Simulation summary

4H-SiC (space group P6₃mc, hexagonal), S-for-C substitution adjacent to a vanadium-for-Si substitution, in its lowest form at each charge
functional: DFT (r2SCAN)
remark: not checked against measurements
lowest eigenvalue of the elastic dipole tensor in charge state 0 (positive for lattice expansion): 8.6 eV
intermediate eigenvalue of the elastic dipole tensor in charge state 0 (positive for lattice expansion): 25.4 eV
largest eigenvalue of the defect force-dipole tensor at charge 0 (positive when the defect expands the lattice): 26.3 eV

amorphous oxide of In and Ga in the atomic ratio 1:5, H atom (neighbours Ga at 1.82 Å (which has 4 O), Ga at 1.84 Å (2 O); nearest O at 2.50 and 2.68 Å) at an O vacancy holding one H (charge -1; as H on metal; the missing O was bonded to 3 Ga; nearest metals Ga at 1.9 Å, Ga at 2.1 Å, Ga at 2.2 Å, Ga at 3.2 Å and Ga at 3.3 Å)
functional: DFT (r2SCAN)
remark: such values missed their lab check, which had only other elements; a learned potential made the glass; metals trap two of the electrons, and in HSE06 such forms are almost never as stable as charge +1
C_Q (e²qQ/h) of ²H: 0.042 MHz
electric-field-gradient (EFG) asymmetry η: 0.43

amorphous oxide of In and Zn in the atomic ratio 2:1, O atom (bonded to 2 In and 2 Zn; 2.61 Å from the defect) at interstitial H (charge -1; as H on metal; nearest metals In at 1.8 Å, In at 2.1 Å, In at 2.4 Å, Zn at 3.0 Å and Zn at 3.1 Å)
functional: DFT (r2SCAN)
remark: such values missed their lab check; a learned potential made the glass; usually not the lowest form at this charge
¹⁷O quadrupole coupling constant (C_Q): 2.70 MHz
electric-field-gradient (EFG) asymmetry η: 0.45

hydroxylated m-HfO₂ (001) facet with 7.6 bridging OH groups per nm², ordered monolayer of the aminosilane C10H17NSi (O-H* + R-SiMe2(NMe2) → O-SiMe2R* + HNMe2, R = phenyl), 2.53 molecules per nm², 2 per cell
functional: rev-vdW-DF2
mean molecule–substrate bond count: 1 per molecule
average Si–O bond length (molecule–surface): 1.69 Å

α-quartz SiO₂ (space group P3₂21, trigonal), Bᵢ, net spin 0 μB at charge +3 and 1 μB at charge +2
functional: DD-r2SCAN
remark: one charge is never the lowest (negative U); an unsure charge correction
(3+/2+) charge transition level above the VBM: 5.14 eV
(3+/2+) charge transition level below the CBM: 5.44 eV

clean Ir(111) surface, O atom (in C3NiO3; bonded to C; O-C 1.16 Å; one of 2 alike) of the adsorbed product of the step Ni(CO)4 → Ni(CO)3* + CO*, coverage 0.98 per nm²
functional: r2SCAN+rVV10
remark: the product may have lower forms
z − z(top heavy atom of the adsorbate-free surface): 3.1 Å

diamond cubic Si, (Te_Si–Zn_Si) defect complex, charge +1, spin 1/2, about Cs symmetry, nucleus: Si with 1 Zn at 2.32 Å and 3 Si at 2.34 Å, 4.04 Å from the atom with the most spin
functional: hybrid DFT (HSE06)
remark: probably depends on the cell's size; rough, as it's sensitive to the k-mesh; the isotropic part lacks core polarization
eigenvalue of A(²⁹Si) closest to zero: 7.76 MHz
middle principal silicon-29 HFC value by magnitude: 11.1 MHz
largest-magnitude principal value of the ²⁹Si hyperfine tensor: 11.9 MHz

wurtzite AlN, (Mg_Al–Zr_Al) defect complex, charge +1, spin 1/2, about Cs symmetry, nucleus: Al with 4 N at 1.89 to 1.90 Å, 2.85 Å from the atom with the most spin
functional: r2SCAN on HSE06 geometries
²⁷Al quadrupolar coupling constant: 1.37 MHz
Voronoi spin population of the atom: -0.004 electrons

gaseous SiF2(NH2)2, name: diaminodifluorosilane
functional: binary-encounter-Bethe (BEB) theory on G0W0 levels//ωB97X-D3(BJ)
remark: not checked against measurements
electron-impact ionization rate constant (Maxwellian EEDF, Te = 2 eV): 1.2e-16 m³/s
electron-impact ionization rate constant (Maxwellian EEDF, Te = 3 eV): 1.1e-15 m³/s
electron-impact ionization rate constant (Maxwellian EEDF, Te = 5 eV): 8.7e-15 m³/s
electron-impact ionization rate constant (Maxwellian EEDF, Te = 10 eV): 5.4e-14 m³/s

bare Pt(111) surface, ordered monolayer of the phosphonic acid C12H11O3P (R-PO(OH)2 → RPO3H* + ½ H2, R = biphenyl-4-yl), 5 molecules per nm², 2 per cell
functional: optB88-vdW on rev-vdW-DF2 geometries
remark: this kind of calculation missed its lab check; such changes were mostly too negative; noisy by about 0.05 eV; includes a rearrangement of the surface
work function shift ΔΦ on coating: -2.71 eV

gaseous MoCl2Br3, name: tribromodichloromolybdenum
functional: G0W0@ωB97X-D3(BJ)//ωB97X-D3(BJ)
remark: not checked against measurements
ionisation energy of occupied level 1, counted from the highest, degenerate levels grouped: 9.3 eV
ionisation energy of occupied level 2, counted from the highest, degenerate levels grouped: 9.8 eV
ionisation energy of occupied level 3, counted from the highest, degenerate levels grouped: 10.4 eV
ionisation energy of occupied level 4, counted from the highest, degenerate levels grouped: 10.6 eV
ionisation energy of occupied level 5, counted from the highest, degenerate levels grouped: 10.9 eV
ionisation energy of occupied level 6, counted from the highest, degenerate levels grouped: 11.2 eV

theta-Al₂O₃, (Ga_Al–N_O) defect complex, charge 0, spin 1/2, on the Al site with 4 O at a mean 1.77 Å and the O site with 3 Al at a mean 1.79 Å, about C1 symmetry, nucleus: O with 3 Al at 1.75 to 1.88 Å, 2.85 Å from the atom with the most spin
functional: r2SCAN on HSE06 geometries
¹⁷O quadrupole coupling constant: 2.83 MHz
Voronoi spin population of the atom: 0.013 electrons

atomic Ti adsorbed on Al-terminated γ-TiAl(110) precovered with 17.5 Al per nm², 1.37 nm² cell
functional: r2SCAN+rVV10//rev-vdW-DF2
remark: the same calculation in rev-vdW-DF2 missed its lab check on clean surfaces; the energy of spin polarization is rev-vdW-DF2's; the slab's lower magnetic state isn't used
adsorption energy difference from the bare surface (positive if weaker): 0.21 eV

amorphous oxide of Ga and Zn in the atomic ratio 2:1, O atom (bonded to 2 Ga and 1 Zn; 3.97 Å from the defect) at an O vacancy (charge 0; the missing O was bonded to 3 Ga; nearest metals Ga at 1.4 Å, Ga at 1.5 Å, Ga at 2.8 Å, Ga at 3.4 Å and Ga at 3.6 Å)
functional: HSE06 on r2SCAN geometries
remark: such values missed their lab check; a learned potential made the glass; includes a lasting rearrangement of the glass
¹⁷O quadrupole coupling constant (C_Q): 5.16 MHz

reaction of adsorbed Hf(NH₃)F₄ to give adsorbed Hf(NH₂)(HF)F₃ on a slab of HfN(100) terminated by Hf/N
functional: rev-vdW-DF2
d(N–H) at the transition state for the bond being cleaved: 3.06 Å
d(F–H) at the transition state for the incipient bond: 0.94 Å
magnitude of the TS imaginary frequency with the slab atoms held fixed: 163 1/cm
transition-state net Bader charge of the adsorbate: -0.66 e
change in forward activation energy on including zero-point energy: -0.10 eV

dissociation of adsorbed CHCHCCH into adsorbed CHCCHC and H on Rh(100)
functional: r2SCAN+rVV10//rev-vdW-DF2
remark: not checked against measurements
ΔrE for separately adsorbed species: 0.03 eV

reaction Ni(tmeda)Cl2(g) + 11 AlH(CH3)2(g) → NiAl3(s) + 6 Al(CH3)3(g) + 2 Al(CH3)2Cl(g) + tmeda(g) + 11/2 H2(g), tmeda: tetramethylethylenediamine
functional: optB88-vdW//rev-vdW-DF2
remark: this method missed its lab check, putting depositions too far uphill
reaction energy without zero-point or thermal corrections: -7.82 eV
reaction free energy ΔG(T = 200 °C, pi = 1 bar for each gas): -8.33 eV
reaction free energy ΔG(T = 300 °C, pi = 1 bar for each gas): -8.47 eV
reaction free energy ΔG(T = 400 °C, pi = 1 bar for each gas): -8.61 eV

HCOOH_ad on the ruthenium (101̄5) facet already bearing Cp ligands at a surface density of 1.8 nm⁻², 1.69 nm² cell
functional: rev-vdW-DF2
net adsorbate charge (Bader partitioning of the electron density): -0.55 e
adsorption-induced work function shift Δφ: 0.09 eV
ω_max of the adsorbate (harmonic): 3374 1/cm

bare monoclinic ZrO2(-111), O atom (bonded to Mo) of intact adsorbed MoOCl4, coverage 0.75 per nm²
functional: HSE06 ΔSCF on r2SCAN+rVV10 geometries
remark: its lab check passed, but had no case like this; partly dissociated, with a bond stretched by over 18%
BE(O 1s) relative to E_vac of the surface prior to adsorption (single-line experimental calibration): 536.79 eV
O 1s chemical shift referenced to the substrate's own O 1s line: 1.61 eV

Ti₂CN (space group I4₁/amd, tetragonal), Ti-vacancy-assisted migration of Ti-site Pd, an ordered alloy
functional: DFT (r2SCAN)
remark: not checked against measurements
binding energy of the solute–vacancy pair (positive values mean binding): 0.26 eV

amorphous oxide of Ga and Zn in the atomic ratio 1:5, O atom (neighbours Zn at 1.98 Å (which has 4 O), Zn at 2.02 Å (4 O), Zn at 2.10 Å (3 O), Zn at 2.16 Å (4 O), Zn at 2.30 Å (4 O); 2.86 Å from the defect) at an O vacancy (charge 0; the missing O was bonded to 4 Zn; nearest metals Zn at 1.5 Å, Zn at 1.5 Å, Zn at 1.9 Å, Zn at 2.4 Å and Zn at 3.4 Å)
functional: HSE06 on r2SCAN geometries
remark: such values missed their lab check; a learned potential made the glass
¹⁷O quadrupole coupling constant (C_Q): -1.73 MHz
electric-field-gradient (EFG) asymmetry η: 0.78

monoclinic Ga₂O₃, (F_O–Li_Ga) defect complex, charge +1, spin 1, on the Ga site with 4 O at a mean 1.84 Å and the O site with 3 Ga at a mean 1.91 Å, about Cs symmetry, nucleus: Ga with 4 O at 1.82 to 1.89 Å, 1.89 Å from the atom with the most spin, mean of 2 alike
functional: DD-PBE0 on HSE06 geometries
remark: the isotropic part lacks core polarization
Fermi contact term for ⁶⁹Ga: -39.2 MHz
⁶⁹Ga anisotropic hyperfine parameter b (A∥ = a + 2b): 0.63 MHz

Ta5N6 (space group P63/mcm), H migration by the interstitial mechanism
functional: DFT (r2SCAN)
remark: not checked against measurements; the real crystal is probably full of vacancies, unlike this ideal one
migration energy Em along [001] excluding zero-point energy: 1.81 eV
[001] migration barrier ΔE_mig including zero-point vibrational energy (ZPVE): 1.64 eV

wurtzite-type GaN with beryllium substituted on 16.7% and silicon on 16.7% of the cation sites, stress-free, one quasi-random Ga32Be8Si8N48 cell
functional: HSE06 on r2SCAN+rVV10 geometries
remark: this method missed its lab check
calculated band gap Eg (counting any defect levels): 3.58 eV

(0001)-oriented hexagonal La₂O₃ with a hydroxylated surface carrying 10.0 OH sites per nm², surface O atom (bonded to 5 La; 3.3 Å below the adsorbate-free surface's top heavy atom) beside reacted XeF2 (split into Xe (with no bond to the surface) and 2 × F (on La)), coverage 0.83 per nm²
functional: r2SCAN on r2SCAN+rVV10 geometries
remark: one of several forms of this termination; the surface is metastable, as it has a lower form; other products may be lower; a little less sure, as it converged slowly
final-state Bader charge of O, including the core-hole charge: -0.85 e

MgZn3Se4 (space group P-43m), interstitial Al, an ordered alloy
functional: r2SCAN with HSE06 band edges
remark: a lower state may be missing; the guest may have taken a host atom's site
0–0 transition energy for electron capture starting from charge state +2: 1.33 eV
reorganisation energy λ for electron capture by a centre of charge +2: 0.53 eV
average vibrational quantum for electron capture by a centre of charge +2: 27 meV
Huang–Rhys factor S (lower bound, electron capture, q = +2): 19.7
classical electron capture barrier for charge state +2: 0.30 eV
photoluminescence linewidth at 300 K for recombination of a conduction-band electron with the defect in charge state +2: 0.41 eV

rock-salt MgO with 4 Zn for Mg in 16 formula units, one quasi-random cell, stress-free, space group Fmm2, pseudocubic axes a ≤ b ≤ c, single domain at 0 K and fixed strain
functional: DFT (PBEsol)
remark: the same calculation in r2SCAN+rVV10 missed its lab check; r2SCAN+rVV10 misses the rise in permittivity seen in real (Be,Mg)O films
average static dielectric constant: 12.8
static relative permittivity along the a axis: 12.8
εb(0): 12.8
static k value in the c direction: 12.8

a Si vacancy near the interface of HfO2 on Si(001), 8.5 Å into the Si from interface 2, the lower (001) face of Si against HfO2, at a site bonded to 4 Si
functional: hybrid DFT (HSE06)
remark: one site in one model
net spin magnetic moment in charge state 0: 0.00 μ_B
d_min(Si–Si) across the vacancy, q = 0: 2.87 Å

(Sc, Mo) co-doped monoclinic ZrO₂ (P21/c) with 6.25% Sc and 3.12% Mo on the cation sites, stress-free, one quasi-random Zr29Sc2MoO64 cell
functional: HSE06 on r2SCAN+rVV10 geometries
remark: not checked against measurements
calculated band gap Eg (counting any defect levels): 3.11 eV

amorphous 2:1:2 indium-gallium-zinc oxide, O atom (bonded to 3 In and 1 Zn at 1.99 to 2.17 Å), defect-free, quenched sample 5
functional: LAK on r2SCAN geometries
remark: such values missed their lab check; a learned potential made the glass
¹⁷O quadrupole coupling constant (C_Q): -1.83 MHz

hydroxylated wurtzite ZnO(0001), with 5.6 bridging OH per nm², surface O atom (bonded to H and Zn, and to In of the adsorbate; donating an H bond to O; 0.5 Å above the adsorbate-free surface's top heavy atom) beside the adsorbed product of the step O-H* + InEt3 → O-InEt2* + C2H6, coverage 0.92 per nm²
functional: PBEsol ΔSCF on r2SCAN+rVV10 geometries
remark: its lab check passed, but had no case like this; the slab has an unscreened polarization field; the slab's own field lowers the top's lines by roughly 0.2 eV against the substrate's; the product may have lower forms
BE(O 1s) relative to E_vac of the surface prior to adsorption (single-line experimental calibration): 534.14 eV
O 1s chemical shift referenced to the substrate's own O 1s line: 0.62 eV

β-Si₃N₄(0001) terminated with 6.0 NH₂/nm² and 6.0 NH/nm², etch step (*N)2(*NH)SiF + HF(g) + HF(g) → (*N)(*NH)SiF2 + *NH + HF(g) (HF breaking the Si-N back bond (to *N), with a second HF as the proton's relay), 1.50 nm² cell
functional: HSE06-D3(BJ)//r2SCAN+rVV10
remark: not checked against measurements; a proton is already shared or passed in the adsorbed state
coadsorption energy of the two molecules before reaction (negative = bound): -1.58 eV